First-principles data

monoclinic ordered Hf₁.₅Zr₆.₅WP₉ [C2], near configuration by GGA-PBEsol (remark: doubtful) => pair interaction energy (negative = attractive) -0.115 eV
tetragonal ordered WRu₃Si₁.₅Ge₀.₅ [I4mm] by r²SCAN => calculated band gap Eg 0.0 eV
tetragonal Cu2 Hf3 Ru1 [P4/mmm] by GGA-PBEsol (remark: without LO-TO splitting) => top zone-centre optical mode 184 cm^-1
rhombohedral K1 S2 Sc1 [R-3m], (11-20) slab, 9.5 Å slab by DFT-LDA => VBM depth below vacuum 4.6 eV
tetragonal ordered LaIr₂In₀.₅Ga₁.₅ [P-4m2] by r²SCAN => formation energy from the elements -0.8 eV atom⁻¹
monoclinic Nb1 Si8 Ta2 W1 [P2/m] by r²SCAN => unit cell dimension a 6.511 Å, unit cell dimension b 3.250 Å, c-axis length 8.705 Å
cubic Cu1 Rh1 Sn1 Ti1 [F-43m], (110) slab, 8.8 Å slab by HSE (remark: doubtful: it includes the strain energy of another functional's geometry) => surface formation energy 1.7 J m⁻²
monoclinic K2 Pb1 Te4 Zr1 [P2/m] by HISS => calculated width of the largest electronic gap close to EF 0.929 eV, calculated ε(lowest unoccupied) − ε(highest occupied) 0.929 eV
Ag5Al2 [I4/mmm], (110) surface, 10.8 Å film by HSE => work function 4.4 eV
hexagonal zirconium monoxide [P-62m], (10-10) slab, 12.1 Å slab by r²SCAN => surface formation energy 2.5 J m⁻²
orthorhombic Al2 B2 Ru3 [Cmmm], (100) slab, 6.0 Å slab by HSE => mean density of states in a window of roughly ±0.2 eV centred on EF 0.207 states/eV per atom
tetragonal Ag1 Ba1 Cu1 Sb2 [P4/nmm], (100) slab, 7.1 Å slab by optB88-vdW => work function 4.1 eV
tugtupite (Na₄BeAlSi₄O₁₂Cl), neutral silicon monovacancy (V_Si), supercell size: 46 atoms by r²SCAN+D3(BJ) => total spin magnetic moment of the cell 4 μ_B, largest on-site spin moment 0.927 μ_B
CdZn3S3Se [P3m1], Ga substituting for Cd (next to 4 S), 1 in 8 by r²SCAN (remark: doubtful: the moment doesn't fit the electron count, so bands are partly filled on this k-mesh) => calculated width of the largest electronic gap close to EF 0.796 eV, calculated ε(lowest unoccupied) − ε(highest occupied) 0.000 eV
orthorhombic As3 Ge1 Pd4 Sr2 [C222], barium incorporated on the strontium sublattice (Ba_Sr), 1/6 substitution by optB88-vdW (remark: doubtful: it includes the strain energy of another functional's geometry) => substitution energy 0.0 eV
tetragonal ordered Ga₀.₇₅Al₀.₂₅N [I-42m], neutral aluminum monovacancy (V_Al), supercell size: 32 atoms by HLE17 (remark: doubtful) => total spin magnetic moment of the cell 0.032 μ_B, largest on-site spin moment 0.008 μ_B
Ir3 W1, slab model of the (100) surface, ~9 Å slab cut parallel to {0001} of the hexagonal parent structure, with Ni occupying the outermost Ir sites by HISS => calculated band gap Eg 0.0 eV
InBiO2 [R-3m] by OFR2 (remark: doubtful: it includes the strain energy of another functional's geometry) => formation energy from the elements -1.3 eV atom⁻¹
monoclinic O8 Se1 Te3 [Pm] by evGW@r²SCAN => optical transition energy (median) 8.741 eV
orthorhombic ordered Cd₀.₈Hg₀.₂S₀.₈Se₀.₂ [Imm2], (010) slab, 6.3 Å slab by GGA-PBEsol => VBM depth below vacuum 5.6 eV
cubic ordered NbCoSi₀.₂₅Ge₀.₇₅ [P-43m] by revTPSS => E_mix (ref. NbCoGe and NbCoSi, both F-43m) 0.337 meV per atom
cubic ordered Ta₀.₅Nb₀.₅W [F-43m], titanium incorporated on the niobium sublattice (Ti_Nb), 1/8 substitution by vdW-DF-cx => mean density of states in a window of roughly ±0.4 eV centred on EF 0.743 states/eV per atom
triclinic Ag1 O1 P1 S3 Zn1 [P1] by r²SCAN => mh* (harmonic average over directions) 1.200 m_0
InAl3AsSb3 [Cm], (010) surface, 6.5 Å film by optPBE-vdW => electron affinity χ 4.9 eV